Simulation summary

formula; space group; system; theory; result
AlGeLa; #194; Si substitutional on Al (SiAl), 1 in 12; hybrid DFT (HSE06); density of states within about 0.4 eV of the Fermi level 0.340 states/eV per atom
La3Cu4P4O2; I4/mmm; -; r2SCAN+rVV10; density of states within about 0.4 eV of the Fermi level 0.267 states/eV per atom
Hf2S; #194; La substitutional on Hf (LaHf), 1 in 16; SG4; density of states within about 0.4 eV of the Fermi level 0.499 states/eV per atom
MnCo2Sn; Fm-3m; Ga substituting for Co, 12.5% Ga; TM; "density of states within about 0.4 eV of the Fermi level 0.342 states/eV per atom; spin polarisation near the Fermi level 40.70 %; net spin moment of the cell 20.51 μB; largest spin moment on one atom 3.268 μB"